Crystal; Space group; Method; Remark; Onset of direct absorption at 1 per μm [eV]; Theoretical onset above band gap [eV]; Onset of direct absorption at 10 per μm [eV]; Direct absorption at 589 nm [per μm]; Efficiency of an ideal solar cell 0.5 μm thick by direct absorption [%]
Cs₂K₄Mg₂O₅; C2/m; r2SCAN shifted to the HSE06 gap; -; 3.60; 0.28; 4.25; 0.00; 0.9
LiFeGeO4; Imma; r2SCAN+U shifted to the HSE06 gap; -; 3.46; 0.53; 4.56; 0.00; 1.4
Cl₆SrTc; R-3; r2SCAN+rVV10 shifted to the HSE06 gap; -; 3.19; 0.12; 3.37; 0.00; 2.5
MoNdO₈Re; P2₁/c; r2SCAN shifted to the HSE06 gap; 4f levels left out; 5.04; 0.09; 5.43; 0.00; 0.0
C₁₈H₁₆N₄Pt; C2/c; r2SCAN+rVV10 shifted to the HSE06 gap; -; 3.74; 0.07; 3.86; 0.00; 0.4
strontium tungsten oxide; Cmc2₁; r2SCAN shifted to the HSE06 gap; -; 4.21; 0.46; 4.64; 0.00; 0.0
C₁₅H₂₁NO₂; P-1; r2SCAN+rVV10 shifted to the HSE06 gap; -; 5.62; 0.01; 5.76; 0.00; 0.0
Al₂Ba₃S₆; C2/c; r2SCAN+rVV10 shifted to the HSE06 gap; -; 4.28; 0.26; 4.69; 0.00; 0.0